Computed values

Compound, Symmetry, Theory, Density of states N(E) averaged over approximately EF ± 0.2 eV [states/eV per atom], VRH shear modulus G [GPa], Young's modulus E in the Hill approximation [GPa], Poisson's ratio (Voigt–Reuss–Hill average), Polycrystalline longitudinal sound velocity [km s⁻¹], Polycrystalline transverse sound velocity [km s⁻¹]
LaRuGeSi, "P21/m, monoclinic", PBEsol, 0.403, 60.14, 154.9, 0.288, 5.245, 2.861